How well do first-principles methods describe cubic CsSnI3?

Lattice constant a
- calculated, DFT (PBEsol): 6.158 Å
- lab: 6.219 Å (α, cubic perovskite, high-temperature phase, stable above 426 K)